DFT results

r²SCAN+U, at 300 K with vibrations run on Sm2CoAlO6 (R-3) finished: V(300 K) from r2SCAN+U including phonons = 10.54 Å3/atom
r²SCAN+U, at 300 K with vibrations run on elpasolite-type K2LiFeF6 (Fm-3m) finished: V(300 K) from r2SCAN+U including phonons = 13.19 Å3/atom